formula, symmetry, theory, remark, formation energy [eV per atom]
Ti3Ru4Ge4, "Immm, No. 71", PET-OMAD-S (machine-learned potential), -, -0.45
Pt3MoSe6Te2, "Pmm2, No. 25", r²SCAN+D3(BJ), -, -0.13
GaB4N3P2, "R3m, No. 160", SCAN, doubtful: it includes the strain energy of another functional's geometry, -0.42
Hf2Ni3Si4, "P-3m1, No. 164", MACE-MPA-0 (machine-learned potential), -, -0.39
In8As7Sb, "P-4m2, No. 115", r²SCAN+D3(BJ)-ATM, -, -0.34
TaWCoAl6, "P2, No. 3", vdW-DF2, doubtful: it includes the strain energy of another functional's geometry, -0.15
Ru2CuAl, "P4/mmm, No. 123", HSE06, doubtful: it includes the strain energy of another functional's geometry, -0.17
InAlTeO2, "Cm, No. 8", rVV10, -, -1.50